Task: estimate the HSE06 on r²SCAN geometries result for an In atom (bonded to 6 O; 3.67 Å from the defect) at an O vacancy with one H 2.3 Å away (charge -1; as H on metal; the missing O was bonded to 2 In and 2 Ga; the metals nearest to the vacant site are In at 1.8 Å, Ga at 2.2 Å, In at 2.4 Å, Ga at 2.4 Å and In at 2.8 Å) in amorphous In-Ga-Zn oxide (In:Ga:Zn = 3:2:1) (remark: such values missed their lab check, which had only other elements; a learned potential made the glass; metals trap two of the electrons, and in HSE06 such forms are almost never as stable as charge +1).
Answer: ¹¹⁵In C_Q 128 MHz

Q: What does HSE06 on r²SCAN geometries give for an In atom (bonded to 6 O; 3.86 Å from the defect) at an O vacancy holding one H (charge -1; as H on metal; the missing O was bonded to 2 In and 2 Ga; nearest metals In at 1.9 Å, Ga at 1.9 Å, Ga at 2.1 Å, In at 2.6 Å and Ga at 3.5 Å) in amorphous indium-gallium oxide (2:1 In:Ga) (remark: such values missed their lab check, which had only other elements; a learned potential made the glass; metals trap two of the electrons, and in HSE06 such forms are almost never as stable as charge +1)?
A: The ¹¹⁵In C_Q is 176 MHz.